DFT results

| formula | space group | functional | volume [Å³ per atom] |
|---|---|---|---|
| C6H8As2O4 | P2_1/c, no. 14 | HSE06+D3(BJ) | 10.9 |